Compound	Symmetry	Case	Method	V_avg (vs. K, lower cutoff 0.05 V) [V]	K storage capacity down to 0.05 V [mAh/g]	ΔV/V0 after K uptake to a lower cutoff of 0.05 V [%]
AuKSb	Cmcm	metal: K, role: anode	r2SCAN	0.40	275	174